fluorinated monoclinic HfO2(001), with 7.6 bridging F per nm², surface Hf atom (bonded to 4 O and 2 F, and to F of the adsorbate; 1.1 Å below the adsorbate-free surface's top heavy atom) beside reacted hexafluoroacetylacetone (enol) (split into C5HF6O2 (on Hf) and H (on O)), coverage 0.95 per nm²; r2SCAN+rVV10 (remark: one of several forms of this termination; the surface is metastable, as it has a lower form; other products may be lower); shortest Hf-O bond distance 1.92 Å; largest bonded Hf–O distance 2.15 Å; shortest Hf-F bond distance 2.09 Å; largest bonded Hf–F distance 2.13 Å; Hf(surface)-F(adsorbate) bond distance 2.48 Å